{"compound": "clean ruthenium (0001) surface", "system": "reaction WF5* → WF4* + F* (further dissociation; following WF6 → WF5* + F*; the grafted W is bonded to three Ru of the surface), 1.01 nm² cell", "method": "r2SCAN+rVV10", "W-F distance at the transition state (a bond that the reaction breaks) [Å]": 2.70, "lower bound on the transition state's imaginary frequency [cm-1]": 118}
{"compound": "amorphous In-Ga-Zn oxide (In:Ga:Zn = 10:1:1)", "system": "In atom (bonded to 5 O at 2.08 to 2.20 Å), defect-free, quenched sample 3", "method": "HSE06 on r2SCAN geometries", "remark": "such values missed their lab check, which had only other elements; a learned potential made the glass", "quadrupole coupling C_Q of ¹¹⁵In [MHz]": 306}